DFT results

formula & symmetry & case & functional & remark & result \\
\hline
rhombohedral TlTaF$_{6}$ & R$\bar{3}$m & - & PBEsol & - & lattice parameter a 7.764 Å; unit-cell parameter c 7.822 Å; density 6.091 g/cc; mean nearest-neighbor separation 2.034 Å; smallest interatomic separation 1.904 Å \\
trigonal Mg$_{2}$MnBr$_{6}$ & P$\bar{3}$1m & - & LAK & doubtful & electron effective mass m* 2.28 mₑ \\
Sc3Ga3Al2N8 & P-4 & neutral Sc-on-Ga antisite (site 2 of 2), 32-atom cell & HISS & - & calculated largest energy gap near the Fermi level 4.758 eV; calculated E$_{gap}$ (HOMO-LUMO) 4.758 eV \\
tetragonal Au$_{4}$Cu & I4/mmm & Au-site Pt ($\mathrm{Pt_{Au}}$) (next to 8 Au and 4 Cu), 1 in every 20 substituted & r²SCAN & doubtful: the k-mesh, or the interpolation on it, may be too coarse & electronic DOS in a window of about ±0.4 eV centered on the Fermi energy 0.255 states/eV per atom \\
trigonal VPt$_{3}$Se$_{6}$Te$_{2}$ & P$\bar{3}$m1 & Pt-site Cr ($\mathrm{Cr_{Pt}}$) (next to 6 Te), 1 in every 9 substituted & rVV10 & - & electronic DOS in a window of about ±0.4 eV centered on the Fermi energy 0.461 states/eV per atom; degree of spin polarisation around E$_{F}$ 52.78 %; M$_{tot}$ per cell 6.513 μ_B; largest single-site spin moment (m$_{max}$) 2.737 μ_B \\
orthorhombic AgCo$_{2}$NiF$_{8}$(1 0 0) surface & Cmmm & thickness t = 9.9 Å & r2SCAN+rVV10 & not the ground state & surface energy 0.94 J/m2 \\
orthorhombic ordered CrW$_{0.5}$Mo$_{0.5}$C$_{2}$ & Pmm2 & - & PBEsol & - & electronic DOS in a window of about ±0.4 eV centered on the Fermi energy 0.288 states/eV per atom \\
rhombohedral ZnReF$_{6}$ & R$\bar{3}$ & - & HSE06 & - & calculated bandgap energy 3.95 eV \\